- Ni6ZnSn in P-6m2: optB88-vdW magnetic moment 0.12 μB/atom